Simulation summary

CaPbTi₂O₅Te (Amm2); PBE; lowest optical phonon at the zone centre (negative if imaginary): 42.51 cm⁻¹
Ta2VC3 (P-3m1); PBE; energy of formation: -0.6 eV/atom
TiOsSb (P31m); PBEsol; density of states within about 0.2 eV of the Fermi level: 0.578 states/eV per atom
AuCuSn₈ (C222), under uniaxial strain of -2% in the [100] direction; PBE; density of states within about 0.2 eV of the Fermi level: 0.423 states/eV per atom